crystal	symmetry	theory	result
Mg3AlSb3	Pnma	r2SCAN	hole mass (along b) 0.13 m_e; hole mass (along c) 1.0 m_e; hole mass (along a) 1.6 m_e
CeBr3Cl	Imma	r²SCAN+rVV10	hole mass (along b) 1.4 m_e; hole mass (along a) 1.5 m_e; hole mass (along c) 1.6 m_e
LiNbO3	Pbcm	r2SCAN	hole mass (along c) 2.1 m_e; hole mass (along b) 7.3 m_e; hole mass (along a) 12 m_e
MnGaTeO6	C2/c	r²SCAN+U	hole mass (along b) 1.1 m_e; hole mass (at 3° from [101]) 1.5 m_e; hole mass (at 26° from a) 5.5 m_e